r2SCAN meta-GGA run on BaGaLaO4 (space group P2_12_12_1) finished: lattice thermal conductivity along a at 300 K by the Boltzmann equation in r2SCAN = 2.06 W/(m K), lattice thermal conductivity along b at 300 K by the Boltzmann equation in r2SCAN = 2.01 W/(m K), lattice thermal conductivity along c at 300 K by the Boltzmann equation in r2SCAN = 2.09 W/(m K), free path beyond which half of the heat is carried at 300 K by the Boltzmann equation in r2SCAN = 26.1 nm, mean lattice thermal conductivity with one isotope of each element at 300 K by the Boltzmann equation in r2SCAN = 2.06 W/(m K), share of the heat-carrying phonons' scattering that is by four-phonon collisions at 300 K by the Boltzmann equation in r2SCAN = 7.4 %
r2SCAN meta-GGA run on scandium monosilicate (Sc2SiO5) (space group P-1), (100) face finished: surface energy = 1.08 J/m²